Calculated properties

ScInTe3 in P21/m / r2SCAN (remark: doubtful) / mean high-frequency relative permittivity 8.614 / static refractive index n(0) averaged over directions 2.935
Li3BiS4 in I-42m / PET-MAD-S 1.6 (machine-learned potential) / bulk modulus B0 30 GPa
BaLaGa4 in P6/mmm / r2SCAN / formation energy per atom -0.70 eV atom⁻¹
Y2In in P63/mmc, uniaxial [1-100] strain of +2.4%, laterally clamped / HSE06 / calculated electronic band gap 0.00 eV
HfIn2Al in I-4m2 / PBEsol (remark: without LO-TO splitting) / maximum zone-center phonon frequency (no LO-TO splitting) 221 1/cm
Ga2Al2AsP2Sb in Cmm2 / HISS / V/N 22.7 Å³ per atom
BeHg2ZnTe4 in R3m, +1.2% (10-10) biaxial strain / r2SCAN / V/N 30.8 Å³ per atom
VGe2I6 in C2/m / HSE06 / calculated electronic band gap 2.44 eV
TiSi2C3 in P3m1, at 15 GPa / r2SCAN / V/N 10.5 Å³ per atom
TiTaMnNi in F-43m, under biaxial strain of +1% in the (001) plane, other dimensions fixed / r2SCAN / near-Fermi-level density of states (DOS, window half-width ≈ 0.2 eV) 1.113 states/eV per atom / average Fermi velocity 2.756 10⁵ m/s / E_strain 3.935 meV atom⁻¹ / mean in-plane stress σ∥ (positive = tensile) 4.446 GPa
CsRbK2Cd4As4 in C2/m, +2.4% uniaxial strain along [001] / PBEsol (remark: without LO-TO splitting) / maximum zone-center phonon frequency (no LO-TO splitting) 196 1/cm
In4GaSb5 in I-4 / r2SCAN / formation energy per atom -0.24 eV atom⁻¹